First-principles data

Formula & Symmetry & Case & Functional & ΔE$_{sub}$ [eV] \\
\hline
Ti$_{5}$Ni$_{3}$ & P4/mmm & substitutional scandium impurity at the titanium site (14-fold site), substituted fraction x = 1/20 & r²SCAN+rVV10 & 0.3 \\